N(CH3)2 adsorbed on Si-terminated tetragonal MoSi2(112) precovered with 1.2 N(CH3)2 per nm², A = 1.65 nm² | rev-vdW-DF2 | net Bader charge of the adsorbate -0.74 e | Δφ on adsorption -0.15 eV | maximum harmonic vibrational wavenumber of the adsorbate 3002 cm^-1
O atom adsorbed on Mo(321) at an I precoverage of 5.4 nm⁻², A = 1.11 nm² | rev-vdW-DF2 | net Bader charge of the adsorbate -1.07 e | Δφ on adsorption 0.05 eV | maximum harmonic vibrational wavenumber of the adsorbate 522 cm^-1
C2H4 on the (111) face of fluorinated bixbyite Y2O3 with 3.1 bridging F/nm², molecular adsorbate, areal density 0.52 nm⁻² | r2SCAN+rVV10 | net Bader charge of the adsorbate 0.00 e | ΔE_vac on adsorption -0.08 eV
hexafluorobutadiene adsorbed on GaN(0001), with OH on three in four of the top Ga atoms and H2O on the rest, coverage 0.95 per nm², intact | r2SCAN+rVV10 (remark: the slab has an unscreened polarization field; the surface is metastable, as it has a lower form; at best metastable, as a reacted form is lower in r2SCAN+rVV10) | net Bader charge of the adsorbate -0.03 e | ΔE_vac on adsorption 0.05 eV
CH3CH2I adsorbed on the (111) face of iridium with an existing adlayer of 3.1 acac/nm², 1.61 nm² cell, acac: acetylacetonate | rev-vdW-DF2 (remark: the layer has a lower arrangement that the search missed; the search may have missed a lower arrangement of the layer) | net Bader charge of the adsorbate 0.01 e | Δφ on adsorption 0.15 eV | maximum harmonic vibrational wavenumber of the adsorbate 3075 cm^-1
Hf(HN(CH3)2)(N(CH3)2)3N adsorbed on Hf/N-terminated HfN(100) | rev-vdW-DF2 | net Bader charge of the adsorbate -1.44 e | work-function difference between the surface with and without the adsorbate, one adsorbate per 1.54 nm² -0.65 eV | maximum harmonic vibrational wavenumber of the adsorbate 3331 cm^-1
atomic I adsorbed on Ru(0001) precovered with 1.3 ethylbenzene per nm², 1.59 nm² cell, PhEt: ethylbenzene | rev-vdW-DF2 | net Bader charge of the adsorbate -0.20 e | Δφ on adsorption -0.09 eV | maximum harmonic vibrational wavenumber of the adsorbate 123 cm^-1
Hf(NEtMe)4 adsorbed on a free monolayer of WS2, coverage 0.72 per nm², intact | r2SCAN+rVV10 | net Bader charge of the adsorbate 0.03 e | ΔE_vac on adsorption -0.24 eV
aniline adsorbed on α-cristobalite SiO2(101) with 4.9 OCH3 per nm², coverage 0.61 per nm², intact | r2SCAN+rVV10 (remark: at best metastable, as a reacted form is lower in r2SCAN+rVV10) | net Bader charge of the adsorbate 0.00 e | ΔE_vac on adsorption 0.48 eV
distorted cubic TaN(100), bare, with adsorbed HfI4, molecular adsorbate, areal density 0.65 nm⁻² | r2SCAN+rVV10 (remark: distant slab atoms move, so it may depend on the cell's size; the thin slab distorts; the surface is metastable, as it has a lower form) | net Bader charge of the adsorbate -0.52 e | ΔΦ 0.35 eV
COOH_ad on the rhodium (211) facet already bearing Cp ligands at a surface density of 1.7 nm⁻², A = 1.78 nm² | rev-vdW-DF2 (remark: the search may have missed a lower arrangement of the layer) | net Bader charge of the adsorbate -0.34 e | Δφ on adsorption 0.16 eV | maximum harmonic vibrational wavenumber of the adsorbate 3510 cm^-1
Al(CH3)2Cl* on Al/Rh-terminated RhAl(110) with Rh* preadsorbed at 15.8 nm⁻², A = 1.01 nm² | rev-vdW-DF2 (remark: an adsorbed state may be short-lived; it may split as it lands) | net Bader charge of the adsorbate 0.56 e | Δφ on adsorption -0.42 eV | maximum harmonic vibrational wavenumber of the adsorbate 3018 cm^-1
SiHCl2 on Si-terminated tetragonal WSi2(112) in the presence of preadsorbed oxygen (14.5 × 10¹⁴ atoms/cm²), A = 1.24 nm² | rev-vdW-DF2 (remark: the surface itself rearranges; the layer rearranges into a higher form than its reference, and a lower one may exist; an adsorbed state may be short-lived; the layer has a lower arrangement that the search missed; may include a further rebuilding of the surface) | net Bader charge of the adsorbate -0.17 e | Δφ on adsorption -0.07 eV | maximum harmonic vibrational wavenumber of the adsorbate 2158 cm^-1
SiICH3 adsorbed on Si-terminated C49-TiSi2(021) (axes a < c < b) | rev-vdW-DF2 (remark: some starts fell apart, so it may be short-lived) | net Bader charge of the adsorbate -0.01 e | work-function difference between the surface with and without the adsorbate, one adsorbate per 1.36 nm² -0.22 eV | maximum harmonic vibrational wavenumber of the adsorbate 3033 cm^-1
ZrBr adsorbed on Si-terminated ZrSi2(021) (axes c < a < b) | rev-vdW-DF2 | net Bader charge of the adsorbate 0.78 e | work-function difference between the surface with and without the adsorbate, one adsorbate per 0.92 nm² 0.34 eV | maximum harmonic vibrational wavenumber of the adsorbate 281 cm^-1
acetic acid adsorbed on β-Si3N4(0001) with 6.0 Si-H and 6.0 NH per nm², coverage 0.67 per nm², intact | r2SCAN+rVV10 | net Bader charge of the adsorbate -0.02 e | ΔE_vac on adsorption -0.31 eV
SiH3CH3 on the PF3-modified NiSi2(111) slab (silicon termination, initial PF3 surface density 1.7 per nm²), A = 1.15 nm² | rev-vdW-DF2 | net Bader charge of the adsorbate -0.03 e | Δφ on adsorption 0.00 eV | maximum harmonic vibrational wavenumber of the adsorbate 3019 cm^-1
SiCl4 on the CH3-modified NbSi2(10-12) slab (silicon termination, initial CH3 surface density 6.5 per nm²), A = 1.53 nm² | rev-vdW-DF2 (remark: the surface itself rearranges; may include a further rebuilding of the surface) | net Bader charge of the adsorbate -0.01 e | Δφ on adsorption -0.01 eV | maximum harmonic vibrational wavenumber of the adsorbate 593 cm^-1
SiH2CH3 on IrSi(011) (axes b < a < c), Si termination, precovered with 8.9 Cl per nm², A = 1.57 nm² | rev-vdW-DF2 | net Bader charge of the adsorbate 0.61 e | Δφ on adsorption -0.24 eV | maximum harmonic vibrational wavenumber of the adsorbate 3080 cm^-1
CH3CHCH2N(CH3)CH3 adsorbed on Al/Cu-terminated θ-CuAl2(101) | rev-vdW-DF2 | net Bader charge of the adsorbate -0.79 e | work-function difference between the surface with and without the adsorbate, one adsorbate per 1.41 nm² -0.77 eV | maximum harmonic vibrational wavenumber of the adsorbate 3038 cm^-1
SiCl2CH3/NiSi(010) (Ni/Si-terminated, axis convention b < a < c) | rev-vdW-DF2 | net Bader charge of the adsorbate -0.25 e | work-function difference between the surface with and without the adsorbate, one adsorbate per 1.16 nm² -0.32 eV | maximum harmonic vibrational wavenumber of the adsorbate 3033 cm^-1
SiH2Cl2 adsorption on fluorinated rutile-phase GeO2(110) (5.6 F_t and 5.6 F_br per nm²), molecular adsorbate, areal density 0.93 nm⁻² | r2SCAN+rVV10 (remark: at best metastable, as a reacted form is lower in r2SCAN+rVV10) | net Bader charge of the adsorbate 0.04 e | ΔE_vac on adsorption -0.29 eV
mono(dimethylamino)silane on bare TaC(100), molecular adsorbate, areal density 0.78 nm⁻² | r2SCAN+rVV10 | net Bader charge of the adsorbate 0.14 e | ΔΦ -0.30 eV
GaMe3 adsorbed on InP(100)-(2×2), ending in P dimers with one H each, molecular adsorbate, areal density 0.72 nm⁻² | r2SCAN+rVV10 (remark: at best metastable, as a reacted form is lower in r2SCAN+rVV10) | net Bader charge of the adsorbate -0.14 e | ΔE_vac on adsorption 0.31 eV